When interstitial P in AgCu2SbTe4 (I-42m) is calculated with r2SCAN+rVV10, the change in cell volume induced by one extra phosphorus atom is 14.5 Å3 and the change in the cell's net magnetic moment due to a single phosphorus interstitial is 0.00 Bohr magnetons.
When the CsAlSe2(130) surface (C2/c) is calculated with r2SCAN+rVV10, the γ_surf is 0.26 J/m^2.
When silver bismuth sulfide (AgBiS2) (R-3m) is calculated with r2SCAN+D4, the formation energy per atom is -0.33 eV/atom. Experimentally, AgBiS2 (phase not stated) has a formation enthalpy of -118.6 kJ/mol (298 K, EMF).
When GaAl2Te3 (C2/m) is calculated with DD-RSH-CAM with spin-orbit coupling, the calculated energy band gap is 2.17 eV.
We ran r2SCAN on the Co2InSn(210) surface (Fm-3m) and found that its γ_surf is 0.84 J/m^2.
When Co7Ni3 (Amm2) is calculated with r2SCAN, the magnetization M is 1.51 μB per atom.
We ran a hydrogen-like model (on r2SCAN's band mass) on a copper interstitial in 8H-silicon carbide (P63mc) (remark: a hydrogen-like estimate) and found that its E_C − E_D is 0.05 eV and its distance of the deepest charge transition level from the closer band edge is 0.05 eV.
We ran r2SCAN+rVV10 on the (20-21) surface of CaAl5 (P6/mmm) and found that its E_vac − E_F is 3.58 eV.
When the Cu15Cd8TiSn8Te16S16(010) surface (P1) is calculated with r2SCAN+rVV10 (remark: perhaps lowered by a distortion), the γ_surf is 0.53 J/m^2.
We ran r2SCAN+rVV10 on Cd3BeS4 (I-42m) and found that its cell volume per atom is 21.8 Å³/atom.
We ran optB86b-vdW on Zr2GeAsTe2 (P-4m2) and found that its cell volume per atom is 23.2 Å³/atom.
When TiTa4S10 (R3m) is calculated with r2SCAN+rVV10, the cell volume per atom is 19.6 Å³/atom.
When the Hg3Cd8RuTe12(101) surface (P1) is calculated with r2SCAN+rVV10, the γ_surf is 0.43 J/m^2.
When MgGa2Te4 (I-4) is calculated with r2SCAN+rVV10, the ρ is 5.01 g cm⁻³, the energy relative to competing phases is -5 meV/atom and the cohesive energy is 3.13 eV/atom.
When the Cr2Rh3(001) surface (Cmcm) is calculated with r2SCAN+rVV10, the γ_surf is 2.42 J/m^2.
We ran r2SCAN+rVV10 on Hf6CO (P-31c) and found that its formation energy per atom is -1.02 eV/atom.